DFT results

SiGe$_{4}$C [P3m1, #156] by hybrid DFT (HSE06) → density of states within about 0.2 eV of the Fermi level 0.059 states/eV per atom